First-principles data

the (001) ZnC4N2S4O8F12 surface in P21/c, No. 14 (outermost layer F (out of NOF), subsurface F, CF, NO (out of NOF), S, OF, S, O, C, O, ZnF4, O, C, O, S, OF, S and NOF) was studied in r2SCAN+rVV10, where its tensile surface stress averaged over directions equals 0.0 N/m.